Calculated properties

[r²SCAN+U] trigonal RbNaNpF6 [P-31c, trigonal]: net magnetization = 0.19 T
[r²SCAN+rVV10] hexagonal La2Ru2I [P6_3/mmc, hexagonal]: net magnetization = 0.10 T, spin polarization at the Fermi level = 4 %
[r²SCAN+U] monoclinic Zn2Mn3O8 [C2/m, monoclinic]: net magnetization = 0.79 T
[r²SCAN+rVV10] orthorhombic CsEuSiS4 [P2_12_12_1, orthorhombic]: net magnetization = 0.36 T
[r2SCAN meta-GGA] tetragonal FeCoPd4 [P4/mmm, tetragonal]: net magnetization = 0.92 T, spin polarization at the Fermi level = -61 %
[r2SCAN meta-GGA] V4SnGeN2 [P-6m2]: net magnetization = 0.054 T, spin polarization at the Fermi level = 9 %
[r2SCAN meta-GGA] scheelite YbPO4: net magnetization = 0.19 T
[r²SCAN+rVV10] monoclinic CrNbSe4S [P2_1/m, monoclinic]: net magnetization = 0.23 T, spin polarization at the Fermi level = 29 %
[r2SCAN meta-GGA] rhombohedral Co3Ni [R-3m, rhombohedral]: net magnetization = 1.69 T, spin polarization at the Fermi level = -68 %
[r2SCAN meta-GGA] Ag6ZnF12 [R-3]: net magnetization = 0.17 T, spin polarization at the Fermi level = -100 %
[r2SCAN meta-GGA] monoclinic Fr3YF7 [Cm, monoclinic]: net magnetization = 0.044 T
[r²SCAN+U+rVV10] monoclinic Tl3NiCl6 [P2_1/c, monoclinic]: net magnetization = 0.050 T, spin polarization at the Fermi level = -52 %